formula  case  theory  remark  result
an O vacancy holding one H in amorphous InGaZnO4 of low density (5.53 g/cm³)  mean over sites  HSE06 (relaxed in HSE06) + transition-state theory with r2SCAN prefactors  a learned potential made the glass; not checked against measurements  log₁₀ Γ (Γ in s⁻¹), minimum-barrier H hop between metal sites, charge +1, T = 100 °C -5.7; log₁₀ Γ (Γ in s⁻¹), minimum-barrier H hop between metal sites, charge +1, T = 250 °C -0.2; log₁₀ Γ (Γ in s⁻¹), minimum-barrier H hop between metal sites, charge +1, T = 400 °C 2.9
interstitial H2 in a-InGaZnO with In:Ga:Zn = 1:3:2  sites beside voids, averaged  HSE06 + transition-state theory with r2SCAN prefactors  a learned potential made the glass; not checked against measurements  log10 of the lowest-barrier hop rate per second, H2 → H on metal + hydroxyl, charge 0, 100 °C 2.4; log10 of the lowest-barrier hop rate per second, H2 → H on metal + hydroxyl, charge 0, 250 °C 5.2; log10 of the lowest-barrier hop rate per second, H2 → H on metal + hydroxyl, charge 0, 400 °C 6.6